[DFT-r2SCAN] SnAl5Sr2Ba3 (#187): nearest neighbours (Al–Al) = 2.70 Å, nearest neighbours (Ba–Sn) = 3.45 Å, nearest neighbours (Sr–Al) = 3.45 Å, nearest neighbours (Ba–Al) = 3.56 Å